Simulation summary

We ran MACE-MPA-0 (machine-learned potential) on In4GaPAs4 (space group Cm) (remark: without LO-TO splitting) and found that its ω_max(Γ) is 313 cm-1.
When NbW4S8Se2 (space group #8) is calculated with HSE, the density of states within about 0.4 eV of the Fermi energy is 0.187 states/eV per atom.
When LaTiAlGe2 (space group #119) is calculated with rVV10, the density of states within about 0.4 eV of the Fermi energy is 0.778 states/eV per atom.
When a (0001) slab of Ta5W2 (space group #166) (6.5 Å thin film) is calculated with r²SCAN, the mean nearest-neighbor separation is 2.624 angstrom, the slab thickness between the outermost nuclei is 5.072 angstrom and the closest atom–atom distance is 2.536 angstrom.